DFT results

compound	system	theory	remark	¹⁷O C_Q [MHz]
amorphous InGaZnO4 with a low mass density of 5.53 g cm⁻³	O atom (bonded to 1 In, 1 Ga and 2 Zn; 2.99 Å from the defect) at interstitial H (charge -1; as H on metal; nearest metals Ga at 1.6 Å, Zn at 2.0 Å, Ga at 2.6 Å, Zn at 3.1 Å and In at 3.2 Å)	LAK on r2SCAN geometries	such values missed their lab check; a learned potential made the glass; usually not the lowest form at this charge; the sign means little, as η is near 1	3.15